Calculated properties

LaAuZn2Ga (Imm2) / r²SCAN / real part ε1 of the complex permittivity for 633 nm light: -4.2 / dielectric loss factor ε″ at 633 nm wavelength: 16
Ca5LaAg6 (Cmmm) / r²SCAN / real part ε1 of the complex permittivity for 633 nm light: -1.7 / dielectric loss factor ε″ at 633 nm wavelength: 11
ScAuZnIn (F-43m) / r²SCAN / real part ε1 of the complex permittivity for 633 nm light: -7.4 / dielectric loss factor ε″ at 633 nm wavelength: 21
Ce2PaO6 (Immm) / r²SCAN / real part ε1 of the complex permittivity for 633 nm light: 5.4 / dielectric loss factor ε″ at 633 nm wavelength: 0.16
CaCuAl3 (Pnma) / r²SCAN / real part ε1 of the complex permittivity for 633 nm light: 0.85 / dielectric loss factor ε″ at 633 nm wavelength: 32
Nb5Si2As (I4/mcm) / r²SCAN / real part ε1 of the complex permittivity for 633 nm light: -0.49 / dielectric loss factor ε″ at 633 nm wavelength: 18
AuZn8Ga2 (C2/m) / r²SCAN / real part ε1 of the complex permittivity for 633 nm light: -23 / dielectric loss factor ε″ at 633 nm wavelength: 31
HfPdZn4 (P6/mmm) / r²SCAN / real part ε1 of the complex permittivity for 633 nm light: -1.5 / dielectric loss factor ε″ at 633 nm wavelength: 16